Simulation summary

formula & symmetry & theory & net magnetic moment [μB/atom] \\
\hline
Tl2SnS3 & Cmcm & DFT-PBE & 0.0 \\
rhombohedral CoMnFeOsO6 & R3 & r2SCAN+U & 0.0 \\
rhombohedral CaGa2P2 & R-3m & DFT-HSE06 & 0.0 \\
rhombohedral PON & R3m & DFT-PBE & 0.0 \\
Ba2Sc2O5 & P4/mmm & DFT-r2SCAN & 0.0 \\
hexagonal ScF3 & P63/mmc & r2SCAN+rVV10 & 0.0 \\
V3Co2Ru4Be3 & P-3m1 & DFT-r2SCAN & 0.0 \\
monoclinic RbMnTiO4 & P21/m & r2SCAN+U+rVV10 & 0.0 \\
monoclinic Ca2NiSn2 & C2/m & DFT-r2SCAN & 0.0 \\
cubic VAu3 & Pm-3m & DFT-r2SCAN & 0.0 \\
rhombohedral Lu3NiOs5 & R-3m & DFT-PBE & 0.0 \\
monoclinic Si4As2S11 & C2 & DFT-r2SCAN & 0.0 \\